When an isolated pair of neutral Br and Te atoms (lowest electronic state found, relative to the separate atoms) is calculated with scalar-relativistic LDA (remark: not checked against measurements), the E$_{int}$ at R = 0.3 Å is 10688.9 eV, the E$_{int}$ at R = 0.35 Å is 7282.6 eV, the E$_{int}$ at R = 0.4 Å is 5093.0 eV, the E$_{int}$ at R = 0.45 Å is 3590.4 eV, the E$_{int}$ at R = 0.5 Å is 2615.3 eV and the E$_{int}$ at R = 0.6 Å is 1496.1 eV. We ran scalar-relativistic CCSD(T) on an isolated neutral Be–Fe atom pair (lowest state found, E(AB) − E(A) − E(B)) (remark: not checked against measurements) and found that its E$_{int}$ at R = 0.35 Å is 618.4 eV, its E$_{int}$ at R = 0.4 Å is 438.5 eV, its E$_{int}$ at R = 0.45 Å is 321.7 eV, its E$_{int}$ at R = 0.5 Å is 241.1 eV, its E$_{int}$ at R = 0.6 Å is 137.9 eV and its E$_{int}$ at R = 0.7 Å is 78.71 eV. We ran scalar-relativistic CCSD(T) on an isolated neutral V–Os atom pair (lowest state found, E(AB) − E(A) − E(B)) (remark: not checked against measurements) and found that its E$_{int}$ at R = 0.4 Å is 4421.7 eV, its E$_{int}$ at R = 0.45 Å is 3088.0 eV, its E$_{int}$ at R = 0.5 Å is 2216.4 eV, its E$_{int}$ at R = 0.6 Å is 1210.2 eV, its E$_{int}$ at R = 0.7 Å is 673.9 eV and its E$_{int}$ at R = 0.8 Å is 378.1 eV. We ran scalar-relativistic r²SCAN on an isolated neutral S–Ca atom pair (lowest state found, E(AB) − E(A) − E(B)) (remark: not checked against measurements) and found that its E$_{int}$ at R = 1.6 Å is 4.805 eV, its E$_{int}$ at R = 1.8 Å is -0.636 eV and its E$_{int}$ at R = 2 Å is -3.179 eV. We ran scalar-relativistic r²SCAN on an isolated neutral Li–Zn atom pair (lowest state found, E(AB) − E(A) − E(B)) (remark: not checked against measurements) and found that its E$_{int}$ at R = 0.7 Å is 72.05 eV, its E$_{int}$ at R = 0.8 Å is 44.30 eV, its E$_{int}$ at R = 0.9 Å is 28.34 eV, its E$_{int}$ at R = 1 Å is 18.95 eV, its E$_{int}$ at R = 1.1 Å is 13.17 eV and its E$_{int}$ at R = 1.2 Å is 9.419 eV. We ran scalar-relativistic MP2 on an isolated neutral O–Te atom pair (lowest state found, E(AB) − E(A) − E(B)) (remark: not checked against measurements) and found that its E$_{int}$ at R = 0.5 Å is 848.6 eV, its E$_{int}$ at R = 0.6 Å is 477.8 eV, its E$_{int}$ at R = 0.7 Å is 284.0 eV, its E$_{int}$ at R = 0.8 Å is 177.4 eV, its E$_{int}$ at R = 0.9 Å is 113.0 eV and its E$_{int}$ at R = 1 Å is 68.42 eV. We ran scalar-relativistic LDA on an isolated neutral Li–Cr atom pair (lowest state found, E(AB) − E(A) − E(B)) (remark: not checked against measurements) and found that its E$_{int}$ at R = 2.2 Å is -1.022 eV. We ran scalar-relativistic PBE0 on an isolated neutral Xe–Au atom pair (lowest state found, E(AB) − E(A) − E(B)) (remark: not checked against measurements) and found that its E$_{int}$ at R = 0.9 Å is 563.9 eV, its E$_{int}$ at R = 1 Å is 357.1 eV, its E$_{int}$ at R = 1.1 Å is 227.7 eV, its E$_{int}$ at R = 1.2 Å is 146.4 eV, its E$_{int}$ at R = 1.3 Å is 95.12 eV and its E$_{int}$ at R = 1.4 Å is 62.31 eV. We ran scalar-relativistic MP2 on an isolated neutral Co–Cd atom pair (lowest state found, E(AB) − E(A) − E(B)) (remark: not checked against measurements) and found that its E$_{int}$ at R = 0.8 Å is 357.0 eV, its E$_{int}$ at R = 0.9 Å is 225.6 eV, its E$_{int}$ at R = 1 Å is 145.6 eV, its E$_{int}$ at R = 1.1 Å is 94.58 eV, its E$_{int}$ at R = 1.2 Å is 61.51 eV and its E$_{int}$ at R = 1.5 Å is 17.43 eV. When an isolated neutral Mg–W atom pair (lowest state found, E(AB) − E(A) − E(B)) is calculated with scalar-relativistic PBE0 (remark: not checked against measurements), the E$_{int}$ at R = 0.6 Å is 701.4 eV, the E$_{int}$ at R = 0.7 Å is 407.9 eV and the E$_{int}$ at R = 0.8 Å is 254.0 eV. When an isolated neutral Zn–Hg atom pair (lowest state found, E(AB) − E(A) − E(B)) is calculated with scalar-relativistic ωB97M-V (remark: not checked against measurements), the E$_{int}$ at R = 2.4 Å is 0.621 eV, the E$_{int}$ at R = 2.6 Å is 0.270 eV and the E$_{int}$ at R = 2.8 Å is 0.102 eV. When an isolated pair of neutral Be and Au atoms (lowest electronic state found, relative to the separate atoms) is calculated with scalar-relativistic MP2 (remark: not checked against measurements), the E$_{int}$ at R = 0.15 Å is 9143.1 eV, the E$_{int}$ at R = 0.2 Å is 5055.4 eV, the E$_{int}$ at R = 0.25 Å is 3108.8 eV, the E$_{int}$ at R = 0.3 Å is 2049.7 eV, the E$_{int}$ at R = 0.35 Å is 1401.0 eV and the E$_{int}$ at R = 0.4 Å is 980.9 eV. When an isolated pair of neutral Mg and Kr atoms (lowest electronic state found, relative to the separate atoms) is calculated with scalar-relativistic LDA (remark: not checked against measurements), the E$_{int}$ at R = 0.2 Å is 8244.0 eV, the E$_{int}$ at R = 0.25 Å is 5167.4 eV, the E$_{int}$ at R = 0.3 Å is 3377.6 eV, the E$_{int}$ at R = 0.35 Å is 2296.8 eV, the E$_{int}$ at R = 0.4 Å is 1625.4 eV and the E$_{int}$ at R = 0.45 Å is 1193.1 eV. We ran scalar-relativistic Hartree-Fock on an isolated neutral Xe–W atom pair (lowest state found, E(AB) − E(A) − E(B)) (remark: not checked against measurements; lacks spin-orbit coupling, which matters here) and found that its E$_{int}$ at R = 1.2 Å is 149.0 eV, its E$_{int}$ at R = 1.3 Å is 103.0 eV, its E$_{int}$ at R = 1.4 Å is 71.66 eV, its E$_{int}$ at R = 1.5 Å is 49.54 eV, its E$_{int}$ at R = 1.6 Å is 34.62 eV and its E$_{int}$ at R = 1.8 Å is 17.43 eV. We ran scalar-relativistic CCSD(T) on an isolated neutral P–Ba atom pair (lowest state found, E(AB) − E(A) − E(B)) (remark: not checked against measurements) and found that its E$_{int}$ at R = 0.3 Å is 5803.9 eV, its E$_{int}$ at R = 0.35 Å is 3931.5 eV, its E$_{int}$ at R = 0.6 Å is 891.5 eV, its E$_{int}$ at R = 0.7 Å is 540.2 eV, its E$_{int}$ at R = 0.8 Å is 346.1 eV and its E$_{int}$ at R = 0.9 Å is 235.5 eV. When an isolated neutral Se–Hg atom pair (lowest state found, E(AB) − E(A) − E(B)) is calculated with scalar-relativistic Hartree-Fock (remark: not checked against measurements), the E$_{int}$ at R = 1.4 Å is 38.60 eV, the E$_{int}$ at R = 1.5 Å is 25.20 eV, the E$_{int}$ at R = 1.6 Å is 16.43 eV, the E$_{int}$ at R = 1.8 Å is 6.888 eV, the E$_{int}$ at R = 2 Å is 2.905 eV and the E$_{int}$ at R = 2.2 Å is 1.160 eV. We ran scalar-relativistic MP2 on an isolated neutral Kr–Ag atom pair (lowest state found, E(AB) − E(A) − E(B)) (remark: not checked against measurements) and found that its E$_{int}$ at R = 1.1 Å is 123.0 eV, its E$_{int}$ at R = 1.2 Å is 79.32 eV, its E$_{int}$ at R = 1.3 Å is 52.00 eV, its E$_{int}$ at R = 1.4 Å is 34.39 eV, its E$_{int}$ at R = 1.5 Å is 22.82 eV and its E$_{int}$ at R = 1.6 Å is 15.14 eV. When an isolated neutral N–Tl atom pair (lowest state found, E(AB) − E(A) − E(B)) is calculated with scalar-relativistic ωB97M-V (remark: not checked against measurements; lacks spin-orbit coupling, which matters here), the E$_{int}$ at R = 1.4 Å is 8.115 eV, the E$_{int}$ at R = 1.5 Å is 4.423 eV, the E$_{int}$ at R = 1.6 Å is 2.252 eV, the E$_{int}$ at R = 1.8 Å is -0.292 eV and the E$_{int}$ at R = 2 Å is -1.224 eV. We ran scalar-relativistic Hartree-Fock on an isolated pair of neutral V and Pd atoms (lowest electronic state found, relative to the separate atoms) (remark: not checked against measurements) and found that its E$_{int}$ at R = 0.25 Å is 10814.6 eV, its E$_{int}$ at R = 0.3 Å is 7060.3 eV, its E$_{int}$ at R = 0.35 Å is 4736.1 eV, its E$_{int}$ at R = 0.4 Å is 3310.4 eV, its E$_{int}$ at R = 0.45 Å is 2380.8 eV and its E$_{int}$ at R = 0.5 Å is 1756.4 eV. When an isolated neutral Ti–V atom pair (lowest state found, E(AB) − E(A) − E(B)) is calculated with scalar-relativistic r²SCAN (remark: not checked against measurements; r2SCAN's free Ti atom has a configuration that isn't the lowest in CCSD(T); r2SCAN's free V atom has a configuration that isn't the lowest in CCSD(T)), the E$_{int}$ at R = 1.4 Å is 3.600 eV, the E$_{int}$ at R = 1.5 Å is 0.484 eV, the E$_{int}$ at R = 1.6 Å is -1.075 eV and the E$_{int}$ at R = 1.8 Å is -1.805 eV. We ran scalar-relativistic LDA on an isolated neutral Y–Pd atom pair (lowest state found, E(AB) − E(A) − E(B)) (remark: not checked against measurements) and found that its E$_{int}$ at R = 0.7 Å is 878.7 eV, its E$_{int}$ at R = 0.8 Å is 525.7 eV, its E$_{int}$ at R = 0.9 Å is 311.7 eV, its E$_{int}$ at R = 1 Å is 187.0 eV, its E$_{int}$ at R = 1.1 Å is 113.7 eV and its E$_{int}$ at R = 1.2 Å is 69.34 eV. When an isolated neutral Lu–Pt atom pair (lowest state found, E(AB) − E(A) − E(B)) is calculated with scalar-relativistic Hartree-Fock (remark: not checked against measurements), the E$_{int}$ at R = 0.45 Å is 7342.1 eV, the E$_{int}$ at R = 0.5 Å is 5159.2 eV, the E$_{int}$ at R = 0.6 Å is 2606.9 eV, the E$_{int}$ at R = 0.7 Å is 1411.2 eV, the E$_{int}$ at R = 0.8 Å is 799.8 eV and the E$_{int}$ at R = 0.9 Å is 466.0 eV. We ran scalar-relativistic Hartree-Fock on an isolated neutral Ni–Ag atom pair (lowest state found, E(AB) − E(A) − E(B)) (remark: not checked against measurements) and found that its E$_{int}$ at R = 2.2 Å is 0.786 eV. When an isolated neutral Rb–Hf atom pair (lowest state found, E(AB) − E(A) − E(B)) is calculated with scalar-relativistic r²SCAN (remark: not checked against measurements), the E$_{int}$ at R = 0.8 Å is 553.7 eV, the E$_{int}$ at R = 0.9 Å is 345.6 eV and the E$_{int}$ at R = 1 Å is 221.2 eV.